| Formula | Case | Method | Remark | Result |
|---|---|---|---|---|
| gaseous ZrCl2Br2 | name: dibromodichlorozirconium | binary-encounter-Bethe (BEB) theory on Hartree-Fock orbitals with an ωB97M-V threshold | not checked against measurements; Hartree-Fock's electronic state may differ from DFT's | electron-impact total ionization cross section (TICS) at 100 eV 16.0 Å²; electron-impact total ionization cross section (TICS) at 200 eV 12.3 Å²; electron-impact total ionization cross section (TICS) at 500 eV 7.05 Å²; electron-impact total ionization cross section (TICS) at 1000 eV 4.23 Å² |
| amorphous InGaZnO4 of low density (5.24 g/cm³) | 13 non-hydroxyl O atoms (those within 4 Å of the defect) at interstitial H (charge +1; as a hydroxyl; nearest metals In at 2.6 Å, Zn at 2.6 Å, Ga at 2.7 Å, In at 2.8 Å and Zn at 2.8 Å) | r²SCAN | not checked against measurements; a learned potential made the glass; without the cell's charged background, about 0.2 eV higher per unit of positive charge | mean initial-state chemical shift in O 1s binding energy with respect to the same sites in the defect-free host 0.11 eV |
| freestanding (110)-oriented monoclinic ZrO2 (P21/c) thin film with a thickness of 8 cation layers | O → NH substitution, 1 per 39 Å² on each side | r2SCAN+rVV10 | not checked against measurements | mean bond length in cation plane 1 from each surface, averaged over both sides 2.091 Å; mean bond length in cation plane 2 from each surface, averaged over both sides 2.143 Å; mean bond length in cation plane 3 from each surface, averaged over both sides 2.136 Å; mean bond length in cation plane 4 from each surface, averaged over both sides 2.139 Å |
| HI adsorbed on Si-terminated TaSi2(10-12) | - | optB88-vdW//rev-vdW-DF2 | the same calculation in rev-vdW-DF2 missed its lab check | E_ads (negative if bound) -0.38 eV |
| CuAu-type InGaAs2 | La hopping between interstitial positions, an ordered alloy, path: the lowest for long-range travel within one plane, charge +3 | r²SCAN | a rival form or path lies close; not checked against measurements | lowest principal value of the migration dipole tensor, P_saddle − ⟨P_ground⟩ with the ground state averaged over its orientations (positive when it dilates the lattice) -3.3 eV; second-largest eigenvalue of the migration dipole tensor P_sad − ⟨Pgs⟩, ground state averaged over its orientations, positive sign for dilation -0.5 eV; largest principal value of the saddle-point elastic dipole tensor relative to the orientationally averaged ground-state dipole tensor (positive for lattice expansion) 5.5 eV |
| Ta–O bond cleavage in TaO(OH)2-OTaO(OH)2 (a cluster model of Ta2O5) by aqueous NH2OH attacking through its O atom | plus 3 explicit H2O, etchant conc. 1 M, route beginning with attachment of the incoming group to the metal | B3LYP-D4/C-PCM | this method missed its lab check; the metal has fewer neighbors than in many solids, so may react far more easily than its film; the metal may hold too few waters; ωB97M-V's barriers on metals are below measured ones; forms with a further bridge, which can be much lower, were left out | free energy difference at 25 °C between the two points that fix the ωB97M-V barrier (upper minus lower) 46.5 kJ mol⁻¹ |
| bare monoclinic HfO2(001) | Si atom (in C3H9Si; bonded to 3 C, and to O of the surface) of reacted SiMe3Cl (split into C3H9Si (on O) and Cl (on Hf)), coverage 0.95 per nm² | r2SCAN on r2SCAN+rVV10 geometries | the surface is metastable, as it has a lower form; other products may be lower | Q_Bader of Si (ground state) 2.89 e; Q_Bader of Si (final state, incl. core-hole charge) 2.14 e; ΔN_Bader of the adsorbate (core-hole state minus ground state, overestimates charge transfer) 0.25 |
| reaction Ru(Me-amd)(CO)* → Ru(CO)* + Me-amd* on Ru(0001) precovered with 9.8 O per nm² | 1.02 nm² cell, Me-amd: N,N'-dimethylacetamidinate | r2SCAN+rVV10//rev-vdW-DF2 | the same calculation in rev-vdW-DF2 missed its lab check on clean surfaces' barriers; DFT didn't follow the whole path | reaction barrier measured from the adsorbed reactant 1.02 eV; ETS − E(separately adsorbed products) 1.08 eV |